Computed values

## tetragonal CsY3N3 in I4/mmm, No. 139, no spin
r2SCAN+rVV10 results
formation energy from the elements: -1.50 eV per atom

## tetragonal Cs2Zr11Al3Bi2 in I4/mmm, No. 139
DFT-r2SCAN results
formation energy from the elements: -0.32 eV per atom

## trigonal Ca2MnO3 in P-3m1, No. 164
DFT-r2SCAN results
formation energy from the elements: -2.74 eV per atom

## trigonal La2TeO6 in P321, No. 150
DFT-r2SCAN results
formation energy from the elements: -2.71 eV per atom

## Ca3Ga2Ge3O12 in Ia-3d
DFT-PBEsol results
formation energy from the elements: -2.32 eV per atom

## tetragonal Ni3Cu2Be4In in P4/nmm, No. 129
DFT-r2SCAN results
formation energy from the elements: -0.26 eV per atom

## cubic B3P in Pa-3, No. 205
DFT-r2SCAN results
formation energy from the elements: -0.15 eV per atom

## monoclinic Mn11As2O16 in C2/m, No. 12
r2SCAN+U results
formation energy from the elements: -1.87 eV per atom